Simulation summary

An O atom (bonded to 1 In, 2 Ga and 1 Zn at 1.88 to 2.16 Å) in low-density amorphous InGaZnO4 (5.53 g/cm³) (defect-free, melt-quenched sample 3) was studied in r²SCAN (remark: such values missed their lab check; a learned potential made the glass), where its quadrupole coupling C_Q of ¹⁷O equals 2.25 MHz and its field-gradient asymmetry η equals 0.58. Within r²SCAN, an O atom (neighbours Zn at 2.00 Å (which has 4 O), Zn at 2.00 Å (3 O), Zn at 2.03 Å (4 O), In at 2.19 Å (6 O); 2.61 Å from the defect) at interstitial H (charge -1; as H on metal; nearest metals Zn at 1.7 Å, Zn at 1.7 Å, In at 2.7 Å, In at 3.0 Å and Zn at 3.0 Å) in amorphous indium zinc oxide with an atomic In:Zn ratio of 1:5 (remark: such values missed their lab check; a learned potential made the glass; usually not the lowest form at this charge) is found to have a quadrupole coupling C_Q of ¹⁷O of 1.95 MHz and a field-gradient asymmetry η of 0.74. An O atom (bonded to 4 Zn; 3.00 Å from the defect) at interstitial H (charge -1; as H on metal; nearest metals Zn at 1.7 Å, Zn at 1.7 Å, Zn at 2.6 Å, In at 3.0 Å and Zn at 3.1 Å) in amorphous indium zinc oxide with an atomic In:Zn ratio of 1:3 was studied in LAK on r2SCAN geometries (remark: such values missed their lab check; a learned potential made the glass; usually not the lowest form at this charge; includes a lasting rearrangement of the glass), where its quadrupole coupling C_Q of ¹⁷O equals 2.16 MHz. Within HSE06 on r2SCAN geometries, an O atom (bonded to 4 In; 3.88 Å from the defect) at interstitial H (charge +1; as a hydroxyl; nearest metals In at 2.5 Å, In at 2.6 Å, In at 2.7 Å, In at 2.7 Å and In at 2.7 Å) in amorphous-phase In2O3 (remark: such values missed their lab check; a learned potential made the glass) is found to have a quadrupole coupling C_Q of ¹⁷O of 1.90 MHz. An O atom (bonded to 1 In, 1 Ga and 1 Zn at 1.82 to 2.10 Å) in amorphous In-Ga-Zn-O (In:Ga:Zn = 1:1:2) (defect-free, melt-quenched sample 2) was studied in LAK on r2SCAN geometries (remark: such values missed their lab check; a learned potential made the glass), where its quadrupole coupling C_Q of ¹⁷O equals 4.42 MHz.